Crystal  Space group  Case  Method  Remark  VBM depth below vacuum [eV]
C6H8Cl2O4Pb2  P21/c  (001) surface, ending in Cl (out of HOCl) over PbH (out of PbHCO), half a plane of H, HCl (out of HOCl), O (out of HOCl), half a plane of H, CO (out of PbHCO), C, C, C, C, PbHCO, 2 H, HOCl, HO (out of HOCl) and 2 H, from the bulk band edges  HSE06 hybrid DFT  -  7.89
Ti2O(PO4)2  P-1  (010) surface, ending in half a plane of O over P, from the bulk band edges  HSE06 hybrid DFT  -  10.66
(100) cubic double perovskite barium magnesium tungstate surface  -  outermost layer half a plane of Ba, subsurface O, from the bulk band edges  HSE06 hybrid DFT  -  4.60
PrZnSbO  P4/nmm  (101) surface, ending in Pr over ZnO, from the bulk band edges  HSE06 hybrid DFT  4f levels left out  2.98